Simulation summary

TiAs (P213) by r2SCAN-L → density of states within about 0.4 eV of the Fermi energy 0.515 states/eV per atom
MoAs2 (Cmc21) by DFT-LDA → density of states within about 0.4 eV of the Fermi energy 0.273 states/eV per atom
Ta<sub>2</sub>Ge (No. 140), v<sub>Ge</sub>[0] center, 24-atom supercell by DFT (PBEsol) → density of states within about 0.4 eV of the Fermi energy 0.640 states/eV per atom
Au<sub>3</sub>Cu (No. 221) by rVV10 → density of states within about 0.4 eV of the Fermi energy 0.272 states/eV per atom
A15 niobium-three-tin (No. 223), Ag<sub>Sn</sub> center, 1 of 8 replaced by r2SCAN meta-GGA → density of states within about 0.4 eV of the Fermi energy 1.095 states/eV per atom
Sr<sub>4</sub>PtAg (No. 123) by DFT (PBEsol) → density of states within about 0.4 eV of the Fermi energy 0.644 states/eV per atom
Hf<sub>2</sub>Ge (No. 140), Cr<sub>Ge</sub> center, 1 of 8 replaced by MS1 → density of states within about 0.4 eV of the Fermi energy 0.624 states/eV per atom, spin polarisation in the vicinity of the Fermi level 5.46 %, total magnetization of the cell 4.121 μ_B, maximum atom-resolved spin moment 2.977 μ_B
Sc<sub>6</sub>Cu<sub>5</sub>Zn (No. 65) by WC → density of states within about 0.4 eV of the Fermi energy 0.856 states/eV per atom
HfTa3C2 (P63/mmc), neutral Ta interstitial, 48-atom cell by SOGGA → density of states within about 0.4 eV of the Fermi energy 0.539 states/eV per atom
Mo<sub>2</sub>CoNiSi<sub>2</sub> (No. 160), Zn<sub>Si</sub> center (4-fold site), 1 of 8 replaced by DFT-LDA → density of states within about 0.4 eV of the Fermi energy 1.145 states/eV per atom
PdTe (R3m) by BEEF-vdW → density of states within about 0.4 eV of the Fermi energy 0.471 states/eV per atom
Ti<sub>6</sub>PtAu (No. 200), Zn<sub>Au</sub> center, 1 of 4 replaced by DFT (PBEsol) → density of states within about 0.4 eV of the Fermi energy 1.156 states/eV per atom
Cu10Sn3 (P63/m), In substituting for Sn, 1 in 6 by r2SCAN meta-GGA (remark: doubtful) → density of states within about 0.4 eV of the Fermi energy 0.214 states/eV per atom
CuSn<sub>2</sub> (No. 62) by r2SCAN+SOC → density of states within about 0.4 eV of the Fermi energy 0.378 states/eV per atom
Y<sub>2</sub>SbTe (No. 123), Bi<sub>Sb</sub> center, 1 of 8 replaced by DFT-LDA (remark: doubtful) → density of states within about 0.4 eV of the Fermi energy 0.345 states/eV per atom
Hf<sub>2</sub>Cu<sub>2</sub>Ga (No. 127), Sn<sub>Ga</sub> center, 1 of 6 replaced by r2SCAN+SOC → density of states within about 0.4 eV of the Fermi energy 0.496 states/eV per atom
NbW<sub>3</sub>Se<sub>6</sub>Te<sub>2</sub> (No. 156), W<sub>Te</sub>[0] center (site 2 of 2), 36-atom supercell by DFT-LDA → density of states within about 0.4 eV of the Fermi energy 0.323 states/eV per atom
Hf<sub>4</sub>Pd<sub>2</sub>Ag<sub>5</sub>Au (No. 107) by DFT (PBEsol) → density of states within about 0.4 eV of the Fermi energy 0.403 states/eV per atom, mixing energy relative to Hf<sub>2</sub>PdAu<sub>3</sub> and Hf<sub>2</sub>PdAg<sub>3</sub> in the P4mm structure -3.513 meV/atom
Sr2Pt3AuSi4 (P-4m2), neutral Pt-on-Au antisite, 40-atom cell by r2SCAN meta-GGA → density of states within about 0.4 eV of the Fermi energy 0.404 states/eV per atom
Ti<sub>2</sub>Sn (No. 194) by r2SCAN+SOC (remark: doubtful: the average over energy may be far from the value at the Fermi level itself, and can even change the other way) → density of states within about 0.4 eV of the Fermi energy 0.775 states/eV per atom
Co<sub>4</sub>PtNi (No. 191), v<sub>Pt</sub>[0] center, 36-atom supercell by DFT (PBEsol) → density of states within about 0.4 eV of the Fermi energy 1.094 states/eV per atom, spin polarisation in the vicinity of the Fermi level -64.63 %, maximum atom-resolved spin moment 1.882 μ_B
Cd<sub>2</sub>SnSiAs<sub>4</sub> (No. 121), Ag<sub>Cd</sub> center, 1 of 8 replaced by r2SCAN meta-GGA → density of states within about 0.4 eV of the Fermi energy 0.192 states/eV per atom
Y5Al3C4 (P4/mbm), B substituting for C (next to 2 Al), 12.5% B by DFT-LDA → density of states within about 0.4 eV of the Fermi energy 0.378 states/eV per atom
SnGe5C2 (P1) by MVS → density of states within about 0.4 eV of the Fermi energy 0.024 states/eV per atom
Zr<sub>3</sub>CN<sub>2</sub> (No. 187), P<sub>N</sub> center (site 1 of 2), 1 of 12 replaced by BEEF-vdW (remark: doubtful: the average over energy may be far from the value at the Fermi level itself, and can even change the other way) → density of states within about 0.4 eV of the Fermi energy 0.283 states/eV per atom
Y<sub>3</sub>Fe<sub>4</sub>Si<sub>4</sub> (No. 217), Y<sub>Fe</sub>[0] center, 33-atom supercell by HSE06 hybrid DFT → density of states within about 0.4 eV of the Fermi energy 0.392 states/eV per atom
SrCo<sub>2</sub>GeN (No. 63) by WC → density of states within about 0.4 eV of the Fermi energy 0.593 states/eV per atom
Zr<sub>4</sub>CoAg<sub>3</sub> (No. 123) by DFT (PBEsol) → density of states within about 0.4 eV of the Fermi energy 0.998 states/eV per atom, spin polarisation in the vicinity of the Fermi level 1.20 %, maximum atom-resolved spin moment 0.726 μ_B
Y<sub>5</sub>NiSe<sub>4</sub> (No. 87) by DFT (PBEsol) → density of states within about 0.4 eV of the Fermi energy 0.609 states/eV per atom
Hf5Ge3 (P63/mcm) by WC → density of states within about 0.4 eV of the Fermi energy 0.506 states/eV per atom
Ca<sub>2</sub>Cu<sub>4</sub>ZnSi<sub>3</sub> (No. 115) by N12 → density of states within about 0.4 eV of the Fermi energy 0.397 states/eV per atom
SrLaIr (No. 156) by r2SCAN+SOC → density of states within about 0.4 eV of the Fermi energy 0.520 states/eV per atom